Calculated properties

Task: estimate the r²SCAN ΔSCF on HSE06 geometries result for an O atom (bonded to 2 Si at 1.63 to 1.67 Å with an angle of 141°; 3.4 Å from the defect's centre; 1.0 Å into the amorphous SiO2 from the Si0.75Ge0.25/SiO2 interface at the channel's upper face) at a Si dangling bond (backed by two Si and one Ge) (charge 0; spin moment 1 μB; 0.5 Å into the Si0.75Ge0.25 from the Si0.75Ge0.25/SiO2 interface at the channel's upper face) in a stack of HfO2/SiO2 gate stack on Si0.75Ge0.25(001) biaxially strained to Si (remark: atoms' shifts narrowly missed their lab check; one small model of the interface; the alloy is an ordered stand-in; the mean of any spin-split line).
Answer: core-level O 1s binding-energy shift (relative to the mean line inside the amorphous SiO2 on the channel's upper face without the defect) -0.73 eV

Q: What does r²SCAN+rVV10//rev-vdW-DF2 give for CH3NCH2* → CH3NCH* + H* on Co(0001) (remark: the same calculation in rev-vdW-DF2 missed its lab check)?
A: The activation barrier from the adsorbed reactant is 0.26 eV and the energy of the transition state relative to the gas-phase reactant is -1.42 eV.

Task: estimate the B3LYP-D4/C-PCM with no outer waters result for aqueous [Mo(H2O)6]³⁺ (octahedral, quartet).
Answer: bond length from Mo to water 2.136 Å

Task: estimate the RPBE result for W(110)-supported Au2 cluster (lowest-energy geometry found, no chemical reaction with the support) (remark: the same calculation in r2SCAN+rVV10 missed its lab check).
Answer: binding energy per atom against isolated adatoms (positive if bound) -0.01 eV, energy to detach one atom as an isolated adatom -0.03 eV, energy per atom relative to the bulk metal -0.71 eV and binding energy per atom against free atoms (positive if bound) 3.17 eV